Calculated properties

## HfTiInC in P-3m1, no. 164
DFT (r2SCAN) results
Fermi-level DOS including spin-orbit effects: 0.27 per eV per atom

## YbPd2Si in Pnma, no. 62
DFT (r2SCAN) results
Fermi-level DOS including spin-orbit effects: 1.71 per eV per atom

## W3Rh3Pt2 in Pmmm, no. 47
DFT (r2SCAN) results
Fermi-level DOS including spin-orbit effects: 0.60 per eV per atom
spin-orbit-corrected cohesive energy E_coh: 6.30 eV/atom

## Eu2IrGa3 in P63/mmc, no. 194
DFT (r2SCAN) results
Fermi-level DOS including spin-orbit effects: 0.99 per eV per atom

## Co2Pt in C2/m, no. 12
DFT (r2SCAN) results
Fermi-level DOS including spin-orbit effects: 0.79 per eV per atom
spin-orbit-corrected cohesive energy E_coh: 4.87 eV/atom

## Ni5PdTe12 in C2/m, no. 12
r²SCAN+rVV10 results
Fermi-level DOS including spin-orbit effects: 0.46 per eV per atom

## TaPd6Sb in P4/mmm, no. 123
DFT (r2SCAN) results
Fermi-level DOS including spin-orbit effects: 0.62 per eV per atom

## Ba4CuAu in P21/c
DFT (r2SCAN) results
Fermi-level DOS including spin-orbit effects: 0.90 per eV per atom

## Rh2TiSb in I4/mmm
DFT (r2SCAN) results
Fermi-level DOS including spin-orbit effects: 0.52 per eV per atom

## Ni8Pt in I4/mmm
DFT (r2SCAN) results
Fermi-level DOS including spin-orbit effects: 1.21 per eV per atom
spin-orbit-corrected cohesive energy E_coh: 4.66 eV/atom

## Sr2IrSn8 in P4/mmm
DFT (r2SCAN) results
Fermi-level DOS including spin-orbit effects: 0.25 per eV per atom

## WMo2Al in P42/mmc
DFT (r2SCAN) results
Fermi-level DOS including spin-orbit effects: 0.43 per eV per atom

## ZrVPt6 in P4/mmm, no. 123
DFT (r2SCAN) results
Fermi-level DOS including spin-orbit effects: 0.47 per eV per atom
spin-orbit-corrected cohesive energy E_coh: 5.91 eV/atom

## Sc3Au4Ge2 in P-62m, no. 189
DFT (r2SCAN) results
Fermi-level DOS including spin-orbit effects: 0.36 per eV per atom

## Ca2Pt4CuAl3 in P-4m2, no. 115
DFT (r2SCAN) results
Fermi-level DOS including spin-orbit effects: 0.38 per eV per atom
spin-orbit-corrected cohesive energy E_coh: 4.89 eV/atom

## TiRhIr2Al4 in R-3m, no. 166
DFT (r2SCAN) results
Fermi-level DOS including spin-orbit effects: 0.42 per eV per atom
spin-orbit-corrected cohesive energy E_coh: 5.53 eV/atom

## CuPt4S8 in R-3m, no. 166
DFT (r2SCAN) results
Fermi-level DOS including spin-orbit effects: 0.18 per eV per atom
spin-orbit-corrected cohesive energy E_coh: 4.05 eV/atom

## Sc2Ir2Ga3 in C2/m, no. 12
DFT (r2SCAN) results
Fermi-level DOS including spin-orbit effects: 0.44 per eV per atom

## Ba3Au2Al7 in R-3m, no. 166
DFT (r2SCAN) results
Fermi-level DOS including spin-orbit effects: 0.46 per eV per atom

## Ba3Au4Sb2 in C2/m, no. 12
r²SCAN+rVV10 results
Fermi-level DOS including spin-orbit effects: 0.26 per eV per atom

## Li2Pt2Zn3Al in P-4m2
DFT (r2SCAN) results
Fermi-level DOS including spin-orbit effects: 0.28 per eV per atom
spin-orbit-corrected cohesive energy E_coh: 3.34 eV/atom

## Co5Ir in C2/m, no. 12
DFT (r2SCAN) results
Fermi-level DOS including spin-orbit effects: 0.86 per eV per atom
spin-orbit-corrected cohesive energy E_coh: 4.91 eV/atom

## Cs5NpO5 in C2/m, no. 12
r²SCAN+rVV10 results
Fermi-level DOS including spin-orbit effects: 0.05 per eV per atom

## Hf2Ru5GeB2 in P4/mbm, no. 127
DFT (r2SCAN) results
Fermi-level DOS including spin-orbit effects: 0.36 per eV per atom

## Co2PdPtSi2 in P4mm, no. 99
DFT (r2SCAN) results
Fermi-level DOS including spin-orbit effects: 0.65 per eV per atom

## Ti5Ta2Nb2 in P-1, no. 2
DFT (r2SCAN) results
Fermi-level DOS including spin-orbit effects: 1.25 per eV per atom
spin-orbit-corrected cohesive energy E_coh: 5.61 eV/atom

## MnIr2 in Pnma
DFT (r2SCAN) results
Fermi-level DOS including spin-orbit effects: 0.72 per eV per atom
spin-orbit-corrected cohesive energy E_coh: 5.59 eV/atom

## La2IrPd in Amm2
DFT (r2SCAN) results
Fermi-level DOS including spin-orbit effects: 0.55 per eV per atom

## TaNb4V in P-3m1, no. 164
DFT (r2SCAN) results
Fermi-level DOS including spin-orbit effects: 1.03 per eV per atom
spin-orbit-corrected cohesive energy E_coh: 6.24 eV/atom

## La2Pt3Al5 in Ibam, no. 72
DFT (r2SCAN) results
Fermi-level DOS including spin-orbit effects: 0.48 per eV per atom
spin-orbit-corrected cohesive energy E_coh: 5.17 eV/atom

## Hg2NbBr5 in I4mm, no. 107
r²SCAN+rVV10 results
Fermi-level DOS including spin-orbit effects: 0.22 per eV per atom

## YPt7 in Fm-3m, no. 225
DFT (r2SCAN) results
Fermi-level DOS including spin-orbit effects: 0.99 per eV per atom
spin-orbit-corrected cohesive energy E_coh: 5.49 eV/atom